First-principles data

Ag-Ir-Cu-Al compound Ag2IrCuAl2 in F222, #22 by HSE (remark: without LO-TO splitting) → top optical phonon 387 cm-1
PbCO2Cl in C2/m, #12, +2% biaxial strain in (010), no Poisson relaxation by r²SCAN (remark: without LO-TO splitting) → top optical phonon 1651 cm-1
Ba2Bi2O2Te3 in C2/m, #12, constrained to the Ba2Bi2O2Se3 lattice by GGA-PBEsol (remark: without LO-TO splitting) → top optical phonon 487 cm-1
Sr5Se4Te in Immm, #71, constrained to the Ba5Se4Te lattice by r²SCAN (remark: without LO-TO splitting) → top optical phonon 149 cm-1
V4Mo3 in R-3m by GGA-PBEsol (remark: without LO-TO splitting) → top optical phonon 288 cm-1
TiV2SiC4 in P3m1 by GGA-PBEsol (remark: without LO-TO splitting) → top optical phonon 780 cm-1
YCO in C2/m by GGA-PBEsol (remark: without LO-TO splitting) → top optical phonon 1892 cm-1
hexagonal WN in P-6m2, #187, strained +5.4% in shear between [1-100] and [11-20] by GGA-PBEsol (remark: without LO-TO splitting) → top optical phonon 484 cm-1
NbWB2 (niobium tungsten boride) in Pmc21, #26 by GGA-PBEsol (remark: without LO-TO splitting) → top optical phonon 650 cm-1
Ba2ScO3 (barium scandium oxide) in Immm, #71, under uniaxial strain of -0.75% in the [001] direction by r²SCAN (remark: without LO-TO splitting) → top optical phonon 466 cm-1
Ir-Cd compound Ir5Cd in P4/mmm, #123, constrained to the Pt5Cd lattice by PET-OMat-S (machine-learned potential) (remark: without LO-TO splitting) → top optical phonon 177 cm-1
BeCd2Hg2Se5 (beryllium cadmium mercury selenide) in I-4m2, #119 by GGA-PBEsol (remark: without LO-TO splitting) → top optical phonon 448 cm-1
pyrite-type SnO2, under uniaxial strain of +1% in the [111] direction by r²SCAN (remark: without LO-TO splitting) → top optical phonon 652 cm-1; vs lab value: unstrained SnO2 (rutile, P42/mnm): highest zone-centre phonon = 782 cm⁻¹ (single crystal, B2g)
BaRh2GeAs in I4mm, #107, biaxially strained by +1.5% in the (001) plane by MACE-MPA-0 (machine-learned potential) (remark: without LO-TO splitting) → top optical phonon 221 cm-1
ReSSe in P-3m1 by r2SCAN+rVV10 (remark: without LO-TO splitting) → top optical phonon 374 cm-1
Li2GeSe3 in Imm2, #44 by BLYP (remark: without LO-TO splitting) → top optical phonon 326 cm-1
Na2TlNbO4 in I-42m, -2% biaxial strain in the (001) plane by GGA-PBEsol (remark: without LO-TO splitting) → top optical phonon 799 cm-1
CdIn2SiO6 in R3 by GGA-PBEsol (remark: without LO-TO splitting) → top optical phonon 680 cm-1
Zn2Pb2Bi3As in C2 by LDA (remark: without LO-TO splitting) → top optical phonon 241 cm-1
Ti-Ag compound Ti2Ag in I4/mmm, #139, under uniaxial strain of +1% in the [100] direction by LDA (remark: without LO-TO splitting) → top optical phonon 298 cm-1
Ti4W in R-3m by r²SCAN (remark: without LO-TO splitting) → top optical phonon 253 cm-1
Sc-Zn-Ga-Al compound ScZnGaAl in Pmmm, #47 by HISS (remark: without LO-TO splitting) → top optical phonon 329 cm-1
SrAg2Se2 (strontium silver selenide) in I4/mmm, #139 by N12 (remark: without LO-TO splitting) → top optical phonon 164 cm-1
CaZnPH in R-3m, #166 by SevenNet-l3i5 (machine-learned potential) (remark: without LO-TO splitting) → top optical phonon 1199 cm-1